Computed values

When a randomly mixed alloy of In6W0.25Te0.75O12 [R-3, No. 148] is calculated with DFT-r2SCAN, the mixing energy is -0.1 meV per atom, the interaction parameter Ω is -0.008 eV per shared site, the D_calc is 7.26 g/cc and the unit-cell volume increase over the Vegard value is 0.0 %.

We ran DFT-r2SCAN on a randomly mixed alloy of Ta0.5Hf0.5Al3 [I4/mmm, No. 139] and found that its mixing energy is 1.4 meV per atom, its interaction parameter Ω is 0.022 eV per shared site, its D_calc is 6.64 g/cc and its unit-cell volume increase over the Vegard value is -0.1 %.

We ran r²SCAN+U on a randomly mixed alloy of Co0.75Mg0.25CrO4 [Cmcm, No. 63] and found that its mixing energy is 0.1 meV per atom, its interaction parameter Ω is 0.002 eV per shared site, its total spin moment per atom is 0.00 μB per atom, its D_calc is 3.86 g/cc and its unit-cell volume increase over the Vegard value is -0.1 %.

When a randomly mixed alloy of Co2Mn0.25Ti0.75Sn [Fm-3m, No. 225] is calculated with DFT-r2SCAN, the mixing energy is 2.6 meV per atom, the interaction parameter Ω is 0.055 eV per shared site, the total spin moment per atom is 0.69 μB per atom, the D_calc is 8.65 g/cc and the unit-cell volume increase over the Vegard value is 0.2 %.